DFT results

Mg1 Ni1 Y2 in P4/mmm | r²SCAN | real part of the relative permittivity at 633 nm: -1.7 | ε$_{2}$ at 633 nm: 15
Hf2 Si1 in I4/mcm | r²SCAN | real part of the relative permittivity at 633 nm: 5.0 | ε$_{2}$ at 633 nm: 17